crystal, symmetry, method, result
Ta4GaGeC2, "P-6m2, no. 187", PBEsol, elastic constant C33 306.1 GPa; elastic constant C44 172.7 GPa; Poisson's ratio (Hill average) 0.284; longitudinal speed of sound in a polycrystal 5.214 km/s; transverse speed of sound in a polycrystal 2.862 km/s; elastic Debye temperature 394.5 K
WMoGeSi3, Cm, r2SCAN, electron-phonon coupling constant λ 0.090; electrons' mean free path at 300 K 39.44 nm